First-principles data

Calculations on triclinic C18H18Cl2N2O2 (P-1, #2) with r2SCAN+rVV10 yield a hole mass (along a) of 1.1 m_e.
Calculations on monoclinic PuK2RbF6 (P2_1/c, #14) with r²SCAN yield a nearest neighbours (Pu–F) of 2.27 Å, a nearest neighbours (K–F) of 2.60 Å and a nearest neighbours (Rb–F) of 2.68 Å.
With r²SCAN, we obtain for orthorhombic GaZn5Y2 (Cmcm, #63) an interband ε2 (0.5 eV) of 101, an interband ε2 (0.75 eV) of 54, an interband ε2 (1 eV) of 33, an interband ε2 (1.25 eV) of 28, an interband ε2 (1.5 eV) of 26 and an interband ε2 (2 eV) of 15.
Calculations on the Mössbauer hyperfine parameters of 119Sn in rhombohedral Sn4Zr6Y (R-3m, #166) with r²SCAN yield a mean isomer shift against CaSnO3 or SnO2 of 1.72 mm/s.